Computed values

We ran rev-vdW-DF2 on the band of the bend of GeH bonded to Ge and two Si (the higher in wavenumber of 2 such; one mode per cell) at the reacting site after the step H2O(g) → OH* + H* (at the two atoms of one dimer (bare Ge and bare Ge)) on otherwise H-covered Si(001)-2×1 (2.4 nm² cell) (remark: not checked against measurements; the product may have lower forms) and found that its infrared intensity per cell for polarization perpendicular to the surface is 0.0 km/mol.
We ran DFT (LDA) on perovskite LaYO3 (stress-free, space group Pnma, pseudocubic axes a ≤ b ≤ c) (remark: the same calculation in PBEsol on the r2SCAN+rVV10 structure missed its lab check) and found that its high-frequency dielectric constant along a is 4.76, its clamped-ion permittivity along the b axis is 4.76 and its ε^∞_cc is 4.49.
When a t-HfO₂ (101) slab in vacuum (P42/nmc, 6 cation layers) (indexed on a 3.6 × 3.6 × 5.2 Å cell, bare, doped with 2 N for O and 1 O vacancy per 45 Å² cell, dopants in the outermost cation layer) is calculated with one-shot HSE06 on r²SCAN+rVV10 orbitals and geometries (remark: not checked against measurements; the doped film is only metastable; the k-mesh can miss a band edge), the ionisation energy at the face closer to the dopants is 6.88 eV, the E_vac − E_VBM at the far surface is 6.58 eV, the E_vac − E_CBM at the surface near the dopants is 2.19 eV, the electron affinity of the far surface is 1.88 eV and the computed energy gap (counting any surface states) is 4.70 eV.
We ran ωB97M-V//ωB97X-D3(BJ) on the gas-phase dissociative ionization e⁻ + Ir(EtCp)(cod) → Ir(cod) + EtCp⁺ + 2 e⁻ (cod: 1,5-cyclooctadiene) (remark: not checked against measurements; a ground state's spin is unsure) and found that its thermodynamic threshold energy at 0 K is 13.04 eV.